DFT results

orthorhombic NiMnF₄ in Cmmm, no. 65, neutral fluorine vacancy defect (next to 1 Mn and 2 Ni), 24-atom cell | PBEsol (remark: not the ground state) | net spin moment of the cell 27 μB | largest spin moment on one atom 4.566 μB
rhombohedral Sc₂O₃ in R3̄c, no. 167, neutral interstitial scandium, 40-atom cell | PBE (remark: doubtful) | net spin moment of the cell 0.346 μB | largest spin moment on one atom 0.033 μB
willemite-II Si₃N₄ in I4̄3d, no. 220, aluminum substituting for silicon, 1 in 12 | PBEsol | net spin moment of the cell 1 μB | largest spin moment on one atom 0.064 μB
monoclinic ordered Al₀.₇₅Ga₀.₂₅P in Cm, no. 8, neutral aluminum vacancy defect (site 1 of 3), 32-atom cell | PBE (remark: doubtful: the moment doesn't fit the electron count, so bands are partly filled on this k-mesh) | net spin moment of the cell 1.138 μB | largest spin moment on one atom 0.123 μB
orthorhombic ordered BiOBr₀.₅Cl₀.₅ in Imma, no. 74, cadmium substituting for bismuth (site 2 of 2), 1 in 8 | LDA (remark: doubtful) | net spin moment of the cell 0.119 μB | largest spin moment on one atom 0.016 μB
Ni₂SiO₄ spinel, bismuth substituting for silicon, 1 in 4 | PBEsol (remark: doubtful: the moment doesn't fit the electron count, so bands are partly filled on this k-mesh) | net spin moment of the cell 15.52 μB | largest spin moment on one atom 1.517 μB
rhombohedral ordered W₀.₅Mo₀.₅S₂ in R3m, no. 160, neutral tungsten vacancy defect, 24-atom cell | PBE+D3(BJ) (remark: doubtful: the moment doesn't fit the electron count, so bands are partly filled on this k-mesh) | net spin moment of the cell 0.962 μB | largest spin moment on one atom 0.123 μB
monoclinic WO₃ in P2₁/c, no. 14, nitrogen substituting for oxygen (site 3 of 3), 4.17% N | PBEsol | net spin moment of the cell 1 μB | largest spin moment on one atom 0.420 μB
rhombohedral TiBi₂MgS₆ in R3, no. 146, cadmium substituting for bismuth (site 2 of 2), 1 in 6 | PBEsol0 (remark: doubtful) | net spin moment of the cell 0.000 μB | largest spin moment on one atom 0.000 μB
zinc-blende AlP in F4̄3m, no. 216, neutral aluminum on the phosphorus site, 32-atom cell | PBE | net spin moment of the cell 1.998 μB | largest spin moment on one atom 0.166 μB
galaxite (Al₂MnO₄), neutral manganese vacancy defect, 28-atom cell | r2SCAN | net spin moment of the cell 5.012 μB | largest spin moment on one atom 4.168 μB
Zn3SSe2 in P63mc, I substituting for Se (site 1 of 2), 25% I | PBE (remark: doubtful) | net spin moment of the cell 0.469 μB | largest spin moment on one atom 0.114 μB
tetragonal Ru₂CeSi₂ in I4/mmm, no. 139, nickel substituting for silicon, 25% Ni | PBEsol | net spin moment of the cell 0.000 μB
orthorhombic ZrO₂ in Ccce, no. 68, niobium substituting for zirconium, under +2% of biaxial strain in the (110) plane, 1 in 8 | PBEsol | net spin moment of the cell 1 μB | largest spin moment on one atom 0.694 μB
TiMgO₃, arsenic substituting for oxygen in a sheet, 1 in 18 | PBEsol | net spin moment of the cell 1 μB | largest spin moment on one atom 0.354 μB
BaMn2Sb2 in I4/mmm, Sr substituting for Ba, 1 in 5 | TPSS (remark: doubtful) | net spin moment of the cell 0.000 μB
Na9Sb2P in C2/m, Ge substituting for Sb, 1 in 4 | PBEsol (remark: doubtful: the moment doesn't fit the electron count, so bands are partly filled on this k-mesh) | net spin moment of the cell 0.777 μB | largest spin moment on one atom 0.159 μB
trigonal Al₂GaSb₂As in P3m1, no. 156, neutral interstitial gallium, 24-atom cell | LDA (remark: doubtful) | net spin moment of the cell 0.000 μB | largest spin moment on one atom 0.000 μB
trigonal CeSrO₃ in P3m1, no. 156, potassium substituting for strontium, 1 in 6 | r2SCAN+D3(BJ) (remark: doubtful) | net spin moment of the cell 0.126 μB | largest spin moment on one atom 0.030 μB
MoVS2Te2 in P3m1, neutral V-on-Mo antisite, 24-atom cell | HSE06 | net spin moment of the cell 4.721 μB | largest spin moment on one atom 1.049 μB
orthorhombic SnGe₂N₄ in Imma, no. 74, carbon substituting for nitrogen (next to 3 Ge and 1 Sn), 6.25% C | vdW-DF-cx | net spin moment of the cell 0.998 μB | largest spin moment on one atom 0.344 μB
NiPS3 in C2/m, neutral P-on-Ni antisite, 30-atom cell | PBE (remark: doubtful: the moment doesn't fit the electron count, so bands are partly filled on this k-mesh) | net spin moment of the cell 1.321 μB | largest spin moment on one atom 1.046 μB
triclinic LaBN₂ in P1̄, no. 2, neutral boron vacancy defect (site 1 of 3), 24-atom cell | PBEsol | net spin moment of the cell 1 μB | largest spin moment on one atom 0.154 μB
monoclinic GeSi₂N₄ in Pm, no. 6, carbon substituting for nitrogen (site 6 of 8), 1 in 16 | PBE+D3(BJ) | net spin moment of the cell 1 μB | largest spin moment on one atom 0.225 μB